Calculated properties

crystal  space group  method  electron-phonon coupling constant λ including spin-orbit coupling
monoclinic Ta2Te2Se  P21/m  linear response in PBEsol, with spin-orbit coupling  0.48